reconstructed a-SiO2 surface with OH, recoil ejection of Si(OH) from the surface, one run with Si(OH) recoiling as a unit at an initial 25.65 eV along the outward normal, bound to the surface by 3 Si–O bonds, its Si starting 1.69 Å below the uppermost atom, 1.45 nm² supercell at 0 K; r2SCAN molecular dynamics (remark: a learned potential made the glass); restoring force on Si(OH) at 55.2 fs: 1.42 eV/Å; restoring force on Si(OH) at 66.03 fs: 0.99 eV/Å; restoring force on Si(OH) at 80.16 fs: 0.38 eV/Å
diamond cubic Si in Fd-3m, Ga on Si's site next to interstitial Ni, charge 0, spin 1/2, about Cs symmetry, nucleus: Si with 4 Si at 2.34 to 2.36 Å, 4.47 Å from the atom with the most spin, mean of 2 alike; HSE06 (remark: the isotropic part lacks core polarization); isotropic part of the ²⁹Si hyperfine tensor: -7.50 MHz; axial spin-dipolar term b of the ²⁹Si A-tensor (A∥ = a_iso + 2b): -1.92 MHz
solid Cu(C8H23Si3)(C11H20N2) (C8H23Si3 has SMILES CC[Si-]([Si](C)(C)C)[Si](C)(C)C, C11H20N2 has SMILES CC(C)(C)n1[c-][n+](C(C)(C)C)cc1), crystalline molecular solid, P-1 symmetry, primitive-cell Z = 2; r2SCAN-D4//rev-vdW-DF2 (remark: the same calculation in rev-vdW-DF2 missed its lab check on differences between like compounds; melting and decomposition are ignored; this method overstates metal-organics' vapor pressures, on average over tenfold); decadic logarithm of the saturation pressure p_sat in Pa at 25 °C: -3.5; decadic logarithm of the saturation pressure p_sat in Pa at 125 °C: 2.2; decadic logarithm of the saturation pressure p_sat in Pa at 175 °C: 4.1; decadic logarithm of the saturation pressure p_sat in Pa at 225 °C: 5.6; temperature at which the vapour pressure of the solid reaches 1 Torr: 396 K
reaction Co(iPr-amd)2* → Co(CH3CH(CH2)NC(CH3)NCH(CH3)CH3)(iPr-amd)* + H* on Co/Si-terminated CoSi(100) precovered with 0.6 iPr-amd per nm², 1.56 nm² cell, iPr-amd: N,N'-diisopropylacetamidinate; rev-vdW-DF2 (remark: this method missed its lab check on clean surfaces' barriers; the barrier may be far too high, as the path may not begin at the reactant's lowest pose); E_TS − E(gas-phase reactant): -1.49 eV
the transition state for diffusion of N into the Si-terminated tetragonal WSi2(112) surface, the most weakly bound atom of an adsorbed layer of 9.7 N atoms/nm² (8 per cell), with the others left on the surface, between its most stable site on the surface and that up to 2.15 Å deep; rev-vdW-DF2 (remark: the layer reconstructs the surface, and other reconstructions may be lower; the highest saddle may be that of a move along the surface); N local-mode frequency, lower of two normal to the migration path, host frozen: 263 cm⁻¹; N vibrational frequency (higher of two transverse modes, frozen lattice): 655 cm⁻¹
lone Ge ad-atom on Zn(0001); PBEsol (remark: the same calculation in r2SCAN+rVV10 missed its lab check on barriers); surface migration energy by the hopping mechanism, easiest direction: 0.109 eV
wurtzite ZnO in P63mc, Ag on Zn's site next to a vacancy of O, net spin 1 μB at charge 0 and 0 μB at charge -1; HSE06 (remark: one charge is never the lowest (negative U); such values missed their lab check); luminescence band width at 0 K for capture of a hole by the defect with charge -1: 0.37 eV
H-covered AlN(000-1), reaction InCH3(g) + H* → InH(CH3)* (insertion in a surface bond) at a surface N atom, H on three of every four top atoms, 1.00 nm² cell; r2SCAN+rVV10; newly formed In–N bond distance in the final state: 2.29 Å; newly formed In–H bond distance in the final state: 1.75 Å